Computed values

* monoclinic HfO2 (P21/c), Tc on Hf's site, net spin 0 μB at charge -3 and 1 μB at charge -4, in a metastable form at charge -3: HISS (remark: one charge is never the lowest (negative U); a lower electronic state was found; such values missed their lab check) emission FWHM at 0 K for electron capture in charge state -3 0.50 eV